Computed values

At the DD-PBE0 level, interstitial H in amorphous In-Hf-Zn-O with an In:Hf:Zn atomic ratio of 3:1:2 (remark: a learned potential made the glass; not checked against measurements) shows an inter-sample SD of the (+1/-1) defect transition level from each charge state's minimum-energy site (non-hydride configurations excluded at q = -1) of 0.13 eV.

According to HISS, H interstitial in amorphous In-Si-O (In:Si = 5:1) (remark: a learned potential made the glass; not checked against measurements; some of its traps are shallow in r2SCAN, and may ionise in a larger cell) has a standard deviation over samples of the +1/-1 transition level, between each charge's most stable site of 0.07 eV.